low-density amorphous InGaZnO4 (4.75 g/cm³), O atom (bonded to 3 In; 3.56 Å from the defect) at interstitial H (charge +1; as a hydroxyl; nearest metals Zn at 2.4 Å, Zn at 2.4 Å, Ga at 2.7 Å, In at 2.9 Å and Zn at 3.4 Å)
functional: LAK on r2SCAN geometries
remark: such values missed their lab check; a learned potential made the glass
quadrupole coupling C_Q of ¹⁷O: 4.32 MHz